Simulation summary

r²SCAN run on Cs2PdF3Br [Amm2], -2.25% biaxial strain in the (001) plane finished: E_strained − E_unstrained = 3.506 meV/atom, mean in-plane stress σ∥ (positive = tensile) = -0.885 GPa
PET-OMat-S (machine-learned potential) run on SiGe [P-4m2], +1.5% biaxial strain in the (100) plane finished: E_strained − E_unstrained = 4.964 meV/atom, mean in-plane stress σ∥ (positive = tensile) = 2.396 GPa
rev-vdW-DF2 run on SnBiSe3 [R-3], +1.6% biaxial strain in the (0001) plane finished: E_strained − E_unstrained = 3.234 meV/atom, mean in-plane stress σ∥ (positive = tensile) = 1.107 GPa
PET-OMat-S+D3(BJ) (machine-learned potential) run on Ba2MgF6 [I4/mmm], +0.75% shear strain between [001] and [100] finished: E_strained − E_unstrained = 0.093 meV/atom, shear stress τ = 0.261 GPa
MACE-MPA-0 (machine-learned potential) run on CuAl2-type FeGe2, +4.5% shear strain between [110] and [001] finished: E_strained − E_unstrained = 3.347 meV/atom, shear stress τ = 1.613 GPa
r2SCAN+SOC run on BeTe [F-43m], +4.5% shear strain between [110] and [001] finished: E_strained − E_unstrained = 7.459 meV/atom, shear stress τ = 2.346 GPa
PBEsol+D3 run on Al2NP [R3m], -0.8% biaxial strain in the (10-10) plane finished: E_strained − E_unstrained = 1.258 meV/atom, mean in-plane stress σ∥ (positive = tensile) = -1.768 GPa
PET-OMAD-S (machine-learned potential) run on Ru4CuAl5 [P4/mmm], -3% uniaxial strain along [100] finished: E_strained − E_unstrained = 7.256 meV/atom, stress along the uniaxial loading direction (positive for tension) = -6.112 GPa
SevenNet-l3i5+D3(BJ) (machine-learned potential) run on CS2 [Pa-3], -0.8% biaxial strain in the (001) plane finished: E_strained − E_unstrained = 0.021 meV/atom, mean in-plane stress σ∥ (positive = tensile) = -0.006 GPa
r²SCAN run on BiO2 [C2/c], +3% biaxial strain in the (100) plane (remark: doubtful: two programs disagree under PBEsol) finished: E_strained − E_unstrained = 12.89 meV/atom
r²SCAN run on Ti3Si5C8 [P3m1], +2% biaxial strain in the (11-20) plane, other dimensions held finished: E_strained − E_unstrained = 13.19 meV/atom, mean in-plane stress σ∥ (positive = tensile) = 9.087 GPa
HSE run on MnCoGe [P6_3/mmc], -2.25% uniaxial strain along [11-20], other dimensions held (remark: doubtful) finished: E_strained − E_unstrained = 5.515 meV/atom, stress along the uniaxial loading direction (positive for tension) = -6.309 GPa
r2SCAN-L run on Li4OBr2 [I4/mmm], +1% biaxial strain in the (110) plane (remark: doubtful: the differences between the cells may be largely numerical noise or rounding) finished: E_strained − E_unstrained = -0.172 meV/atom
r2SCAN+D3(BJ) run on ZrPdSi [Pnma], +4.5% biaxial strain in the (001) plane, other dimensions held finished: E_strained − E_unstrained = 73.59 meV/atom, mean in-plane stress σ∥ (positive = tensile) = 14.48 GPa
Stillinger-Weber (force field) run on zinc-blende CdTe [F-43m], +1.5% shear strain between [001] and [110] finished: E_strained − E_unstrained = 0.429 meV/atom, shear stress τ = 0.266 GPa
PET-OMat-S (machine-learned potential) run on MoCr2C [Cmcm], -0.75% uniaxial strain along [100] finished: E_strained − E_unstrained = 0.500 meV/atom, stress along the uniaxial loading direction (positive for tension) = -2.028 GPa